Calculated properties

Compound, Space group, System, Functional, Remark, Result
Ca2MgO3, No. 164, Tl at the Mg position, "the study of a defect (r²SCAN, against HSE06's band edges)", -, "defect formation energy (DFE) with EF at the center of the band gap, under defect-favoring growth conditions 0.76 eV; E_form (lowest-energy defect site, midgap EF, growth conditions favouring the defect) 0.76 eV"
Ag8Cu8Zn8Sn7WSe32, No. 82, -, HSE06 hybrid DFT, -, calculated electronic band gap 0.61 eV
SrNdCrO4, No. 107, (110) surface, the study of adsorption in HSE06+D4 (starting from r²SCAN's structures), -, OH adsorption energy (HSE06+D4) -0.71 eV
Sr2SiS4, No. 11, "neutral Si vacancy defect, Si-rich", r²SCAN+rVV10, -, defect formation energy 4.80 eV
Sc3Fe4Ge4, No. 71, -, r2SCAN meta-GGA, -, ρ_calc 6.16 g/cm3; energy above the convex hull of competing phases 27 meV per atom; cohesive energy 4.70 eV/atom; D(EF) 0.67 per eV per atom
Th2Cu, I4/mcm, -, r²SCAN+rVV10, -, bulk modulus B 79 GPa
TlHg3Se2, No. 12, -, "r²SCAN+rVV10, harmonic", -, "minimum optical phonon frequency at q = 0 (r2SCAN, imaginary given as negative) 14 cm-1; highest optical phonon frequency at the Gamma point calculated with r2SCAN without LO/TO splitting 174 cm-1; lowest wavenumber of the cell-doubling phonons calculated with r2SCAN (negative if imaginary) -8 cm-1; r²SCAN minimum phonon frequency (negative if imaginary, otherwise set to 0) -8 cm-1; highest lattice vibrational frequency from the r2SCAN meta-GGA 176 cm-1"
Ag3NSeO3, No. 161, (11-20) surface, r²SCAN+rVV10, -, electron affinity at the semilocal level 4.57 eV; semi-local DFT ionization potential (IP) 5.47 eV
AgIn2SbTe2, No. 119, -, HSE06 hybrid DFT, -, calculated Eg^dir 0.50 eV; calculated SOC-corrected band gap 0.27 eV
Bi16Mg7InO48, No. 69, -, r2SCAN meta-GGA, -, bulk modulus B 143 GPa
Sc3PdAl3Ge2, No. 189, -, r2SCAN meta-GGA, -, specific surface energy of the easiest face in its most favourable termination 1.10 J/m²; work function Φ for the most stable facet and termination 3.91 eV
Mg3Ga3N5, No. 2, (01-1) surface, r2SCAN meta-GGA, -, ionization energy 4.51 eV
Rh5Ga2Si, No. 55, -, r2SCAN meta-GGA, -, "transport spin polarisation Pt (negative for minority spin) 0.00 %; lowest Drude plasma frequency in any crystal direction 2.21 eV; maximum directional plasma frequency ωp,max 3.51 eV; ρλ product 21.0 10⁻¹⁶ Ω m²; ρλ along the best axis 14.4 10⁻¹⁶ Ω m²; ρλ along the worst axis 32.1 10⁻¹⁶ Ω m²"
Mn5Al, No. 65, (010) surface, RPBE, relaxed again to a volume 8% smaller than its try's, DFT-RPBE adsorption energy E_ads of N -1.80 eV
NaCrSi2O6, C2/c, "ion: Cu, by: interstitial, directions: 1", "r²SCAN (on a learned potential's structures, which DFT didn't relax again where its forces were small, with any size correction from that potential's own relaxations)", -, copper interstitial migration energy along the most favorable pathway 1.156 eV
LaAu2In4, No. 62, H interstitial, r2SCAN meta-GGA, -, E_bind (single H interstitial) -0.56 eV; volume occupied by a single inserted H atom 5.3 Å^3; H-induced change in net cell magnetic moment (one atom added) 0.00 μ_B
Fe4Pd, No. 69, -, r2SCAN meta-GGA, -, atomic volume 12.7 A^3/atom
Lu2PtN2, No. 139, -, r2SCAN meta-GGA, -, formation energy -1.63 eV/atom
Pd2BiSe, No. 187, (0001) surface, r²SCAN+rVV10, -, surface energy 0.82 J/m²
SrZn15V16O48, No. 1, -, r²SCAN+U, the magnetic order is undecided, magnetic moment per atom 0.20 μB/atom
ScFeCo2, No. 166, (01-12) surface, r2SCAN meta-GGA, -, work function Φ 3.98 eV
InRu2O6, P321, -, r2SCAN meta-GGA, -, maximum atomic magnetic moment μ_max 1.21 μ_B; magnetic polarization J 0.00 T; spin polarization ratio at the Fermi energy (absolute value) 0.00 %; FM stabilisation energy against the most favourable competing order -79 meV per magnetic atom
Ge2Te3, C2/c, -, r²SCAN+rVV10, -, bulk modulus B 14 GPa
PrTaO4, No. 14, (100) surface, band alignment in G0W0 (on r²SCAN's bands), about 1.0 eV more on a face of like energy; 4f levels left out, "G₀W₀ ionization energy (IE) of the lowest-energy facet 7.19 eV; EA (G0W0, most stable surface) 1.59 eV"